DFT results

Within PBE, La2Y3LuO9 (Cm) (ε_biax = -3% in the (100) plane) (remark: doubtful) is found to have a hole mass (harmonic mean over directions) of 4.033 m_e.
Within GFN1-xTB (tight binding), W3MoS4Se4 (P3m1) (-1.2% uniaxial strain along [1-100]) (remark: doubtful) is found to have a hole mass (harmonic mean over directions) of 1.862 m_e.
Within PBE, ordered SnS0.4Se0.2Te0.4 (I4mm) (remark: doubtful: the gap is so narrow that the bands may be inverted) is found to have a hole mass (harmonic mean over directions) of 0.199 m_e.
Within LDA, GeSi11 (C2) is found to have a hole mass (harmonic mean over directions) of 0.213 m_e.
Within GLLB-SC, a nanosheet of MoO3 (+1.5% in-plane biaxial strain) is found to have a hole mass (harmonic mean over directions) of 1.409 m_e.
Within r2SCAN, Pb2ZrSnO6 (Pmm2) is found to have a hole mass (harmonic mean over directions) of 0.671 m_e.
ordered In0.5Ga0.25Al0.25N (Cm) was studied in PBE, where its hole mass (harmonic mean over directions) equals 0.292 m_e.
Within AM05, Al2ScN3 (P3m1) (+1.5% uniaxial deformation along [1-100]) is found to have a hole mass (harmonic mean over directions) of 2.132 m_e.
MgLaYO4 (I4mm) was studied in AM05 (remark: doubtful), where its hole mass (harmonic mean over directions) equals 1.615 m_e.
Within r2SCAN, ThZr2O6 (P-31m) (remark: doubtful) is found to have a hole mass (harmonic mean over directions) of 1.406 m_e.
Within r2SCAN, Cs2AgInCl6 double perovskite (Fm-3m) (remark: doubtful) is found to have a hole mass (harmonic mean over directions) of 0.717 m_e.
NaCuCl2 (R-3m) (in the NaCuBr2 lattice) was studied in PBEsol (remark: doubtful), where its hole mass (harmonic mean over directions) equals 2.534 m_e.